Simulation summary

At the r2SCAN+SOC level, HfCu4Zn4 (space group I4/mmm) shows a density of states within about 0.4 eV of the Fermi level of 0.314 states/eV per atom.
According to r2SCAN+SOC, WRu12 (space group Im-3) has a density of states within about 0.4 eV of the Fermi level of 1.085 states/eV per atom.
At the mTASK level, Vac_Cu (q = 0) in CsCuF3 (space group I4/mcm) (calculated in a cell of 30 atoms) shows a density of states within about 0.4 eV of the Fermi level of 0.295 states/eV per atom.
According to OFR2, Ti3W3Al2 (space group R32) has a density of states within about 0.4 eV of the Fermi level of 1.019 states/eV per atom.
According to DFT-PBEsol, Lu_Sc in Sc2Zn3In3 (space group Pmmm) (1 out of 8) has a density of states within about 0.4 eV of the Fermi level of 0.475 states/eV per atom.
At the N12 level, Zn substituting for Al in Pt2Al (space group Pnma) (1 in 8) shows a density of states within about 0.4 eV of the Fermi level of 0.366 states/eV per atom.
At the optB88-vdW level, LaAuZn2Ge (space group I4mm) shows a density of states within about 0.4 eV of the Fermi level of 0.391 states/eV per atom.
At the DFT (LDA) level, Mn6GeGa (space group Amm2) shows a density of states within about 0.4 eV of the Fermi level of 1.357 states/eV per atom, a spin polarisation near the Fermi level of 32.74 % and a largest spin moment on one atom of 1.501 μB.